First-principles data

Within PBE+U, Tl2RhEuSi2 (Imma) is found to have a magnetization M of 1.2 μ_B/atom.
TiSnEu2O6 (P4/mmm) was studied in PBEsol, where its magnetization M equals 1.4 μ_B/atom.